First-principles data

## NiPtF6 (Fm-3m), (111) surface
r²SCAN results
remark: perhaps lowered by a distortion
γ$_{surf}$: 0.49 J m⁻²

## LiAl(SeO4)2 (P-4), (112) surface
r²SCAN results
γ$_{surf}$: 0.57 J m⁻²

## CsAg (I4$_1$md, #109), (1 0 1)-oriented surface
r²SCAN results
remark: may be polar
γ$_{surf}$: 0.06 J m⁻²

## ZrTi3Mn6Co2 (P3m1), (10-13) surface
r²SCAN results
γ$_{surf}$: 2.09 J m⁻²

## CsNa$_3$S$_{10}$ (P2$_1$/c, #14), (1 1 1)-oriented surface
r²SCAN results
remark: perhaps lowered by a distortion
γ$_{surf}$: 0.20 J m⁻²

## cobalt ditelluride (Pbca, #61), (0 1 0)-oriented surface
r2SCAN+rVV10 results
γ$_{surf}$: 0.58 J m⁻²

## Al$_2$Ge$_2$O$_7$ (P2/m, #10), (1 0 -1)-oriented surface
r²SCAN results
γ$_{surf}$: 1.20 J m⁻²

## TaNb$_7$Mn$_{16}$Sn$_8$ (I4mm, #107), (1 1 0)-oriented surface
r²SCAN results
γ$_{surf}$: 1.45 J m⁻²

## Ag2Mn4GeTe3 (P-4m2), (203) surface
r2SCAN+rVV10 results
γ$_{surf}$: 0.54 J m⁻²

## YNi$_2$Al$_3$ (P6/mmm, #191), (10-10)-oriented surface, spin-restricted
r²SCAN results
γ$_{surf}$: 1.76 J m⁻²

## Na2ZnSnO4 (I-42m), (001) surface
r²SCAN results
γ$_{surf}$: 0.98 J m⁻²

## Hg$_3$Cd$_4$Te$_6$I$_2$ (Cm, #8), (1 1 0)-oriented surface
r²SCAN results
γ$_{surf}$: 0.17 J m⁻²

## FeNiAs (P4/nmm, #129), (1 0 2)-oriented surface
r²SCAN results
γ$_{surf}$: 0.94 J m⁻²

## NiIrTaTe$_2$ (Pnma, #62), (0 0 1)-oriented surface, spin-restricted
r2SCAN+rVV10 results
γ$_{surf}$: 0.23 J m⁻²

## half-Heusler TiIrAs, (3 3 1)-oriented surface
r²SCAN results
remark: may be polar
γ$_{surf}$: 1.98 J m⁻²

## TaMn$_2$Fe$_6$ (Imm2, #44), (1 0 1)-oriented surface
r²SCAN results
γ$_{surf}$: 2.40 J m⁻²

## VCrCo2Si2 (P-62m), (10-11) surface
r²SCAN results
γ$_{surf}$: 2.38 J m⁻²

## Na2Ni3Cl8 (R-3m), (10-14) surface
r2SCAN+U results
γ$_{surf}$: 0.28 J m⁻²

## ThMn$_2$B$_2$ (I4/mmm, #139), (1 0 3)-oriented surface
r²SCAN results
γ$_{surf}$: 1.69 J m⁻²

## ScW$_2$Re$_2$C$_4$ (P3m1, #156), (01-11)-oriented surface
r²SCAN results
γ$_{surf}$: 2.88 J m⁻²

## K2TlBi2F10 (P21/c), (100) surface
r²SCAN results
remark: may be polar
γ$_{surf}$: 1.22 J m⁻²

## K$_2$SrTc$_2$O$_5$F$_2$ (P4/nmm, #129), (0 0 1)-oriented surface
r²SCAN results
γ$_{surf}$: 0.16 J m⁻²

## barium iodate (P-3, #147), (01-12)-oriented surface
r²SCAN results
remark: perhaps lowered by a distortion
γ$_{surf}$: 0.26 J m⁻²

## CrSCl (I41/a), (100) surface
r2SCAN+rVV10 results
γ$_{surf}$: 0.69 J m⁻²